KDy(C2O4)(SO4)·H2O (P2_1/c)
functional: r²SCAN+rVV10
average volume of potassium atoms by Bader partitioning: 19.5 Å³
average volume of dysprosium atoms by Bader partitioning: 12.8 Å³
average volume of hydrogen atoms by Bader partitioning: 1.6 Å³
average volume of carbon atoms by Bader partitioning: 4.2 Å³
average volume of sulfur atoms by Bader partitioning: 3.4 Å³
average volume of oxygen atoms by Bader partitioning: 15.0 Å³